First-principles data

Within PET-MAD-S 1.6 (machine-learned potential), Ge3SSeTe in Cm (shear strain of +6.75% between the [010] and [001] directions) is found to have an E(ε) − E(0) of 14.11 meV per atom and a shear stress of 2.672 GPa.
Within PET-OMAD-S (machine-learned potential), α′-Ag3In in Pm-3m (-0.8% biaxial strain in the (111) plane) is found to have an E(ε) − E(0) of 0.928 meV per atom and an avg. in-plane stress (+ = tension) of -1.069 GPa.
Within SCC-DFTB+LJ (tight binding), a freestanding sheet of C (under an in-plane biaxial strain of +0.8%) is found to have an E(ε) − E(0) of 5.716 meV per atom and a mean normal membrane stress (tension positive) of 4.227 N/m.
Within r2SCAN, Hf$_{3}$NbO$_{8}$ in P-4m2, No. 115 ((001) plane strained biaxially by -2%) (remark: doubtful: it includes the strain energy of another functional's geometry) is found to have an E(ε) − E(0) of 5.215 meV per atom.
TaNbV$_{2}$O$_{10}$ in Pm, No. 6 ((100) plane strained biaxially by +1.2%) was studied in PET-OMAD-S (machine-learned potential), where its E(ε) − E(0) equals 3.897 meV per atom and its avg. in-plane stress (+ = tension) equals 3.837 GPa.
Al4TeSe2S in P3m1 (+1.5% biaxial strain in the (0001) plane) was studied in CHGNet 0.3.0+D3(BJ) (machine-learned potential), where its E(ε) − E(0) equals 2.788 meV per atom and its avg. in-plane stress (+ = tension) equals 1.133 GPa.
Within SevenNet-l3i5 (machine-learned potential), cubic perovskite RbZnF$_{3}$ in Pm-3m, No. 221 ((111) plane strained biaxially by +1.5%) is found to have an E(ε) − E(0) of 2.551 meV per atom and an avg. in-plane stress (+ = tension) of 1.827 GPa.
Within PBEsol, Sr$_{3}$HfTiO$_{7}$ in I4mm, No. 107 (uniaxially strained by +1.5% along [001], zero transverse strain) is found to have an E(ε) − E(0) of 2.292 meV per atom and an axial stress under uniaxial loading (tensile positive) of 3.821 GPa.
Within PBE, Sn5Ge2Si3 in R3m (-1.5% uniaxial strain along [0001]) is found to have an E(ε) − E(0) of 1.667 meV per atom and an axial stress under uniaxial loading (tensile positive) of -1.268 GPa.
Ge$_{3}$Si$_{5}$ in P3m1, No. 156 ((0001) plane strained biaxially by -0.5%) was studied in GFN1-xTB (tight binding), where its E(ε) − E(0) equals 0.618 meV per atom and its avg. in-plane stress (+ = tension) equals -0.868 GPa.
Li2GaAlO4 in C2/m (+2% biaxial strain in the (001) plane) was studied in PBE, where its E(ε) − E(0) equals 4.767 meV per atom and its avg. in-plane stress (+ = tension) equals 4.387 GPa.
LaFeO$_{3}$ in Pnma, No. 62 ((010) plane strained biaxially by +2.25%) was studied in PET-OMat-S (machine-learned potential), where its E(ε) − E(0) equals 9.888 meV per atom and its avg. in-plane stress (+ = tension) equals 5.476 GPa.
CdO in F-43m, No. 216 ((110) plane strained biaxially by -2%) was studied in LDA, where its E(ε) − E(0) equals 3.828 meV per atom and its avg. in-plane stress (+ = tension) equals -1.850 GPa.
Within GFN1-xTB (tight binding), zinc-blende SiGe ((110) plane strained biaxially by +2.4%) is found to have an E(ε) − E(0) of 11.83 meV per atom and an avg. in-plane stress (+ = tension) of 3.297 GPa.
HT-clinoenstatite MgSiO$_{3}$ ((001) plane strained biaxially by +1.5%) was studied in PET-MAD-S 1.6 (machine-learned potential), where its E(ε) − E(0) equals 2.828 meV per atom and its avg. in-plane stress (+ = tension) equals 2.767 GPa.
Within PBE+D3(BJ), Se in P3$_{1}$21, No. 152 ((0001) biaxial strain, ε$_{∥}$ = -2.4%, ε$_{⊥}$ = 0) is found to have an E(ε) − E(0) of 4.881 meV per atom and an avg. in-plane stress (+ = tension) of -1.364 GPa.